DFT results

Formula & Symmetry & Case & Theory & Remark & Electron effective mass [electron masses] \\
\hline
PbHg₃S₄ & P-43m, #215 & - & BLYP & - & 0.65 \\
AgCa₂AlTe₄ & I-42m, #121 & - & r2SCAN & - & 0.23 \\
AlNbO₄ (aluminium niobate) & P2₁2₁2, #18 & - & PBEsol & - & 1.22 \\
ZnMoO₄ (zinc molybdate) & C2/c, #15 & - & HSE06 & - & 3.42 \\
HfSiO₄ (hafnium orthosilicate) & I4₁/amd, #141 & +0.5% uniaxial strain along [001] & GLLB-SC & doubtful: the result may have an error that comes from the set-up or the analysis & 2.02 \\
Ba2LaSbO6 & Fm-3m & - & PBEsol+SOC & - & 0.45 \\
ordered Ge₀.₂₅Sn₀.₇₅O₂ & P2/m, #10 & - & GLLB-SC & - & 0.25 \\
C₁₄H₂₆PdO₆ & P-1, #2 & - & r2SCAN & doubtful & 5.56 \\
Cd₂Nb₂O₇ (cadmium pyroniobate) & C2/m, #12 & - & r2SCAN & - & 1.44 \\
TiBr₂I₂ & Cmmm, #65 & +1.8% shear strain between [001] and [100] & vdW-DF2 & doubtful: the gap is so narrow that the bands may be inverted & 0.51 \\
Y₆WS₁₂ & R-3, #148 & -2.4% biaxial strain in the (0001) plane & TASK & - & 0.92 \\
BeAs₂ & C2/c, #15 & -0.8% biaxial strain in the (001) plane & HSE06 & doubtful & 0.38 \\